Relaxed structures from a DFT study of these cases:
- tris(acetylacetonato)ruthenium adsorbed on bare Co(0001)
- the reaction Ru(acac)3 → Ru(acac)2* + acac* (Ru(acac)3 = tris(acetylacetonato)ruthenium) on bare Co(0001)
- the reaction Ru(acac)3 → C15H20O6Ru* + H* (by C-H scission; Ru(acac)3 = tris(acetylacetonato)ruthenium) on bare Co(0001)

They can include metastable forms and reference structures, such as a clean host or a free molecule. Learned potentials proposed many of the starting structures, and made any amorphous part.

A slab (C15Co112H21O6Ru, net moment 200.8 μB), relaxed in r2SCAN+rVV10 with the first 56 atoms held:
155
Lattice="13.0347 0 0 -6.5174 11.2884 0 0 0 27.5" pbc="T T F"
Co 3.724 0.538 6
Co 10.242 0.538 6
Co -0.466 1.344 6
Co 6.052 1.344 6
Co 1.862 2.15 6
Co 8.38 2.15 6
Co 4.19 2.956 6
Co 10.707 2.956 6
Co 0 3.763 6
Co 6.517 3.763 6
Co 2.328 4.569 6
Co 8.845 4.569 6
Co -1.862 5.375 6
Co 4.655 5.375 6
Co 0.466 6.182 6
Co 6.983 6.182 6
Co -3.724 6.988 6
Co 2.793 6.988 6
Co -1.397 7.794 6
Co 5.121 7.794 6
Co 0.931 8.601 6
Co 7.448 8.601 6
Co -3.259 9.407 6
Co 3.259 9.407 6
Co -0.931 10.213 6
Co 5.586 10.213 6
Co -5.121 11.02 6
Co 1.397 11.02 6
Co 5.121 0.269 8.001
Co 11.638 0.269 8.001
Co 0.931 1.075 8.001
Co 7.448 1.075 8.001
Co 3.259 1.881 8.001
Co 9.776 1.881 8.001
Co -0.931 2.688 8.001
Co 5.586 2.688 8.001
Co 1.397 3.494 8.001
Co 7.914 3.494 8.001
Co 3.724 4.3 8.001
Co 10.242 4.3 8.001
Co -0.466 5.107 8.001
Co 6.052 5.107 8.001
Co 1.862 5.913 8.001
Co 8.38 5.913 8.001
Co -2.328 6.719 8.001
Co 4.19 6.719 8.001
Co 0 7.526 8.001
Co 6.517 7.526 8.001
Co -4.19 8.332 8.001
Co 2.328 8.332 8.001
Co -1.862 9.138 8.001
Co 4.655 9.138 8.001
Co 0.466 9.945 8.001
Co 6.983 9.945 8.001
Co -3.724 10.751 8.001
Co 2.793 10.751 8.001
Co 3.716 0.543 10.023
Co 1.838 2.159 10.047
Co 6.515 3.764 10.008
Co -1.398 7.79 10.047
Co 5.133 7.784 10.05
Co 0.942 8.604 10.04
Co 7.452 8.593 10.05
Co -3.263 9.401 10.039
Co 3.266 9.409 10.047
Co -0.93 10.21 10.027
Co 5.583 10.211 10.046
Co -5.133 11.018 10.046
Co 10.235 0.552 10.085
Co 6.082 1.337 10.064
Co -0.473 1.352 10.066
Co 8.398 2.125 10.114
Co 10.711 2.912 10.063
Co 4.158 2.976 10.051
Co -0.011 3.778 10.113
Co 2.346 4.571 10.069
Co 8.843 4.575 10.058
Co -1.835 5.399 10.053
Co 4.657 5.362 10.101
Co 0.489 6.173 10.056
Co 7 6.158 10.091
Co -3.718 6.958 10.122
Co 2.808 6.991 10.06
Co 1.389 11.034 10.068
Co 5.072 0.241 11.935
Co 3.207 1.844 11.943
Co 5.496 2.65 11.912
Co 7.879 3.482 11.937
Co 10.31 4.242 11.883
Co 0.035 7.542 11.947
Co -1.862 9.162 11.937
Co -3.756 10.745 11.949
Co 11.636 0.262 11.964
Co 0.898 1.081 11.975
Co 1.421 3.499 12.01
Co 1.922 5.905 12.011
Co 4.222 6.735 11.98
Co 6.535 7.504 11.974
Co 2.334 8.322 11.973
Co -4.202 8.358 11.967
Co 4.662 9.132 11.968
Co 0.465 9.946 11.958
Co 6.969 9.949 11.976
Co 2.762 10.727 11.96
Co -0.905 2.696 12.11
Co 6.072 5.079 12.052
Co -0.433 5.173 12.091
Co -2.273 6.785 12.07
Co 7.356 1.082 12.242
Co 9.694 1.795 12.209
Co 3.787 4.296 12.228
Co 8.436 5.908 12.191
H 2.317 4.586 13.084
C 5.391 3.771 13.472
O -1.816 3.751 13.746
C 5.498 2.255 13.868
O 6.624 1.615 14.006
C -0.962 4.787 14.031
C -1.45 6.148 14.01
Ru 9.172 3.93 14.072
O 9.113 5.955 14.102
C -2.791 6.696 14.077
O 9.374 1.897 14.23
C 6.158 4.568 14.418
H -0.71 6.849 14.392
H -3.887 8.496 14.528
H 3.439 2.266 14.569
H 2.157 10.698 14.591
H 3.915 10.754 14.558
H -2.127 8.667 14.684
H 4.305 0.715 14.78
C 4.4 1.803 14.803
H 0.561 3.468 14.767
H 4.513 5.928 14.766
C -2.968 7.988 14.835
O 7.299 4.219 14.874
C 0.098 4.421 15.031
H 0.874 5.185 15.081
C 5.465 5.644 15.212
C 3.037 11.03 15.156
C 9.506 1.22 15.321
H 6.12 6.513 15.299
H 4.693 2.095 15.819
H -3.058 7.753 15.903
H -0.373 4.32 16.017
O 9.701 4.116 16.073
H 3.078 10.51 16.111
H 5.291 5.258 16.223
C 9.617 1.789 16.585
C 9.747 3.153 16.894
H 9.689 1.097 17.412
C 9.986 3.557 18.322
H -2.14 4.159 18.379
H 9.162 4.192 18.651
H 10.074 2.703 18.989

A slab (C15Co112H21O6Ru, net moment 201.8 μB), relaxed in r2SCAN+rVV10 with the first 56 atoms held:
155
Lattice="13.0347 0 0 -6.5174 11.2884 0 0 0 27.5" pbc="T T F"
Co 3.724 0.537 6
Co 10.242 0.537 6
Co -0.466 1.344 6
Co 6.052 1.344 6
Co 1.862 2.15 6
Co 8.38 2.15 6
Co 4.19 2.957 6
Co 10.707 2.957 6
Co 0 3.763 6
Co 6.517 3.763 6
Co 2.328 4.569 6
Co 8.845 4.569 6
Co -1.862 5.375 6
Co 4.655 5.375 6
Co 0.465 6.182 6
Co 6.983 6.182 6
Co -3.724 6.988 6
Co 2.793 6.988 6
Co -1.397 7.794 6
Co 5.121 7.794 6
Co 0.931 8.601 6
Co 7.448 8.601 6
Co -3.259 9.407 6
Co 3.259 9.407 6
Co -0.931 10.213 6
Co 5.586 10.213 6
Co -5.121 11.02 6
Co 1.397 11.02 6
Co 5.121 0.269 8.001
Co 11.638 0.269 8.001
Co 0.931 1.075 8.001
Co 7.448 1.075 8.001
Co 3.259 1.881 8.001
Co 9.776 1.881 8.001
Co -0.931 2.688 8.001
Co 5.586 2.688 8.001
Co 1.397 3.494 8.001
Co 7.914 3.494 8.001
Co 3.724 4.3 8.001
Co 10.242 4.3 8.001
Co -0.465 5.107 8.001
Co 6.052 5.107 8.001
Co 1.862 5.913 8.001
Co 8.38 5.913 8.001
Co -2.328 6.719 8.001
Co 4.19 6.719 8.001
Co 0 7.526 8.001
Co 6.517 7.526 8.001
Co -4.19 8.332 8.001
Co 2.328 8.332 8.001
Co -1.862 9.138 8.001
Co 4.655 9.138 8.001
Co 0.466 9.945 8.001
Co 6.983 9.945 8.001
Co -3.724 10.751 8.001
Co 2.793 10.751 8.001
Co 10.252 0.539 10.032
Co -0.456 1.334 10.041
Co 6.046 1.349 10.038
Co 1.86 2.145 10.042
Co 8.384 2.15 10.039
Co 4.181 2.972 10.049
Co 10.704 2.96 10.041
Co -0.005 3.76 10.037
Co 6.515 3.753 10.029
Co -1.866 5.381 10.033
Co -1.402 7.797 10.035
Co 0.947 8.594 10.037
Co -0.927 10.221 10.03
Co 1.396 11.03 10.035
Co 3.703 0.518 10.08
Co 2.33 4.584 10.093
Co 8.839 4.589 10.093
Co 4.652 5.384 10.088
Co 0.484 6.174 10.05
Co 7.013 6.18 10.05
Co -3.749 6.984 10.104
Co 5.113 7.772 10.061
Co 7.451 8.616 10.074
Co -3.268 9.428 10.095
Co 3.253 9.405 10.065
Co 5.601 10.187 10.074
Co -5.109 10.988 10.146
Co 2.803 6.976 10.18
Co 5.14 0.31 11.949
Co 11.618 0.282 11.942
Co -0.491 5.078 11.947
Co 6.11 5.078 11.93
Co -0.003 7.525 11.942
Co -1.805 9.175 11.946
Co 0.477 9.973 11.931
Co 2.785 10.811 11.943
Co 0.92 1.088 11.978
Co 7.453 1.082 11.971
Co 3.267 1.903 11.951
Co 9.776 1.892 11.967
Co -0.944 2.683 11.955
Co 5.581 2.689 11.962
Co 1.369 3.468 11.952
Co 7.915 3.458 11.955
Co 10.251 4.285 11.967
Co -2.283 6.701 11.957
Co 6.53 7.482 11.966
Co -4.105 8.33 12.013
Co 4.619 9.127 11.982
Co 3.732 4.317 12.06
Co 1.754 5.877 12.127
Co 2.254 8.383 12.083
Co 6.917 9.938 12.122
Co 8.408 5.869 12.213
Co 4.253 6.662 12.249
Co -3.669 10.8 12.256
O 3.7 8.112 13.545
O 3.75 5.334 13.789
O -3.641 8.441 13.97
C 2.439 5.47 14.073
C 1.819 6.755 14.14
Ru 7.479 7.801 14.121
C 2.476 8.043 14.085
C -3.204 9.712 14.138
H -1.153 9.071 14.324
O 6.79 9.718 14.262
C -4.085 10.814 14.345
H 8.305 3.038 14.412
H 2.15 3.383 14.448
O 8.3 5.964 14.358
C -5.504 10.787 14.397
H 0.838 6.773 14.606
H 2.89 0.431 14.727
H 12.28 0.677 14.68
H 0.75 1.624 14.712
H 2.475 10.095 14.688
C -1.856 9.754 14.812
H -1.431 10.757 14.804
C 1.838 4.343 14.871
H 0.749 4.393 14.884
C 0.291 0.674 14.987
H 9.654 3.996 15.019
C 7.773 5.003 15.062
C 2.121 9.129 15.053
C 8.601 3.767 15.183
O 5.857 7.308 15.199
H 1.043 9.181 15.208
C 6.547 5.079 15.707
C 5.69 6.189 15.784
H -1.985 9.414 15.848
H 2.209 4.392 15.903
H 2.604 8.924 16.017
H 0.33 0.571 16.079
H 8.458 3.291 16.154
H 3.64 6.572 16.213
H 6.252 4.201 16.267
C 4.509 6.136 16.706
H 4.285 5.12 17.022
H 4.726 6.741 17.591

A slab (C15Co112H21O6Ru, net moment 201.6 μB), relaxed in r2SCAN+rVV10 with the first 56 atoms held:
155
Lattice="13.0347 0 0 -6.5174 11.2884 0 0 0 27.5" pbc="T T F"
Co 3.724 0.538 6
Co 10.242 0.538 6
Co -0.466 1.344 6
Co 6.052 1.344 6
Co 1.862 2.15 6
Co 8.38 2.15 6
Co 4.19 2.956 6
Co 10.707 2.956 6
Co 0 3.763 6
Co 6.517 3.763 6
Co 2.328 4.569 6
Co 8.845 4.569 6
Co -1.862 5.375 6
Co 4.655 5.375 6
Co 0.466 6.182 6
Co 6.983 6.182 6
Co -3.724 6.988 6
Co 2.793 6.988 6
Co -1.397 7.794 6
Co 5.121 7.794 6
Co 0.931 8.601 6
Co 7.448 8.601 6
Co -3.259 9.407 6
Co 3.259 9.407 6
Co -0.931 10.213 6
Co 5.586 10.213 6
Co -5.121 11.02 6
Co 1.397 11.02 6
Co 5.121 0.269 8.001
Co 11.638 0.269 8.001
Co 0.931 1.075 8.001
Co 7.448 1.075 8.001
Co 3.259 1.881 8.001
Co 9.776 1.881 8.001
Co -0.931 2.688 8.001
Co 5.586 2.688 8.001
Co 1.397 3.494 8.001
Co 7.914 3.494 8.001
Co 3.724 4.3 8.001
Co 10.242 4.3 8.001
Co -0.466 5.107 8.001
Co 6.052 5.107 8.001
Co 1.862 5.913 8.001
Co 8.38 5.913 8.001
Co -2.328 6.719 8.001
Co 4.19 6.719 8.001
Co 0 7.526 8.001
Co 6.517 7.526 8.001
Co -4.19 8.332 8.001
Co 2.328 8.332 8.001
Co -1.862 9.138 8.001
Co 4.655 9.138 8.001
Co 0.466 9.945 8.001
Co 6.983 9.945 8.001
Co -3.724 10.751 8.001
Co 2.793 10.751 8.001
Co 10.239 0.531 10.04
Co -0.471 1.329 10.032
Co 6.039 1.332 10.034
Co 8.378 2.144 10.047
Co 1.86 2.155 10.032
Co 4.182 2.979 10.044
Co -0.005 3.743 10.027
Co 6.532 3.744 10.02
Co 0.485 6.165 10.044
Co 7.005 6.185 10.034
Co 0.955 8.591 10.044
Co 7.455 8.622 9.993
Co 5.568 10.201 10.046
Co 1.391 11.019 10.032
Co 3.712 0.534 10.078
Co 10.69 2.976 10.076
Co 2.324 4.59 10.094
Co 8.862 4.585 10.127
Co -1.885 5.362 10.099
Co 4.648 5.378 10.068
Co -3.713 6.985 10.068
Co -1.42 7.797 10.091
Co 5.11 7.795 10.064
Co -3.237 9.446 10.112
Co 3.24 9.383 10.091
Co -0.938 10.192 10.069
Co -5.097 11.021 10.071
Co 2.816 6.972 10.182
Co 3.254 1.922 11.947
Co -0.943 2.656 11.943
Co 5.573 2.677 11.936
Co 1.395 3.479 11.949
Co -0.438 5.052 11.931
Co 6.092 5.071 11.887
Co 0.009 7.515 11.928
Co 6.569 7.562 11.896
Co -4.216 8.34 11.927
Co 0.468 9.94 11.942
Co 6.97 9.971 11.924
Co 5.118 0.287 11.955
Co 11.628 0.264 11.968
Co 0.915 1.09 11.956
Co 7.444 1.063 11.951
Co 9.775 1.846 11.962
Co 7.916 3.45 11.983
Co 2.77 10.757 11.964
Co 3.718 4.319 12.086
Co 8.328 5.916 12.069
Co -2.27 6.664 12.076
Co 4.321 6.731 12.144
Co -1.849 9.135 12.124
Co 4.63 9.15 12.062
Co 10.243 4.224 12.243
Co 1.82 5.916 12.195
Co 2.263 8.316 12.158
Co -3.749 10.811 12.179
O 4.013 5.449 13.706
O 4.416 8.125 13.744
C 2.237 7.091 13.998
C 3.109 8.279 14.014
C -2.222 4.929 14.146
C 2.751 5.723 14.086
O -2.088 6.279 14.063
Ru -3.623 7.603 14.089
C 9.548 4.269 14.305
H -0.113 4.59 14.322
O 8.036 6.138 14.324
O -2.209 9.061 14.282
C -2.534 10.329 14.386
C -3.865 10.829 14.437
C 8.272 4.871 14.453
H 1.298 7.236 14.528
H -0.464 10.926 14.489
H 2.581 0.603 14.644
H 9.602 3.239 14.64
H 4.899 0.978 14.693
H 6.179 4.482 14.712
O 7.92 8.814 14.724
H 3.248 10.306 14.705
H 7.206 3.019 14.761
H -1.101 3.198 14.778
C -1.039 4.287 14.814
C -5.031 10.081 14.759
H 0.246 0.546 14.949
H 2.228 3.802 14.913
C -1.432 11.212 14.904
C 7.14 4.074 15.029
C 2.778 9.366 15.004
H 5.895 10.275 14.986
H 1.702 9.517 15.081
C 2.287 4.849 15.22
C -6.235 10.8 15.292
H 1.331 5.168 15.625
H -0.999 4.618 15.86
H 3.041 4.928 16.011
H 3.17 9.08 15.989
H -1.394 11.075 15.992
H 7.2 4.163 16.121
H -6.185 10.791 16.387
